Calculated properties

GGA-PBEsol run on NaAgCl2 [Pmmn, orthorhombic], superlattice, 2/2 stacking finished: average distance from Ag to its 6 nearest neighbors = 2.736 Å